Computed values

| compound | system | method | remark | O 1s binding energy shift without final-state effects, relative to the O average in the defect-free film [eV] | O 1s BE shift (initial state only, same atom, defective minus pristine) [eV] |
|---|---|---|---|---|---|
| amorphous InGaZnO4 of low density (5.24 g/cm³) | O atom (bonded to 1 In and 2 Zn; to 1 In and 3 Zn without the defect; 3.22 Å from the defect) at interstitial H (charge -1; as a hydroxyl; nearest metals Zn at 2.4 Å, Zn at 2.4 Å, Ga at 2.7 Å, In at 3.0 Å and Zn at 3.4 Å) | r2SCAN | not checked against measurements; a learned potential made the glass; metals trap two of the electrons, and in HSE06 such forms are almost never as stable as charge +1; includes a lasting rearrangement of the glass; without the cell's charged background, about 0.2 eV higher per unit of positive charge; with the core hole its sign may differ | -0.87 | -1.00 |